{"compound": "ZnSnPAs", "space_group": "I212121", "method": "r²SCAN", "remark": "without LO-TO splitting", "highest phonon wavenumber at q = 0 (without LO–TO splitting) [1/cm]": 328}
{"compound": "CSe", "space_group": "Pnma", "system": "at 0.5 GPa", "method": "vdW-DF2", "remark": "doubtful: the cell may not be fully relaxed; without LO-TO splitting", "highest phonon wavenumber at q = 0 (without LO–TO splitting) [1/cm]": 992}